Calculated properties

At the PBEsol level, the band of the wag of CH2 bonded to two C (mixed with the bend of CH bonded to two C and Ir; C-C stretch of CH2 bonded to two C; the higher in wavenumber of 2 such; one mode per cell) at the reacting site after the step O-H* + Ir(MeCp)(chd) → O-Ir(chd)* + MeCpH (chd = 1,3-cyclohexadiene) on α-cristobalite SiO₂(101) with a single-silanol density of 4.9 nm⁻² (A_cell = 1.6 nm²) (remark: not checked against measurements; the product may have lower forms; rough, from few k-points) shows an infrared intensity (per cell, summed over both in-plane directions) of 5.7 km/mol. At the PBEsol level, the band of the antisymmetric Sn-H stretch of SnH3 bonded to Ge (one mode per cell) at the reacting site after the step SnH4(g) → SnH3* + H* (at neighbouring atoms of two dimers in one row (bare Ge and bare Ge)) on silicon (001) (clean, 2x1 reconstruction) (A_cell = 2.4 nm²) (remark: not checked against measurements; the product may have lower forms; rough, from few k-points) shows an infrared intensity (per cell, summed over both in-plane directions) of 200 km/mol.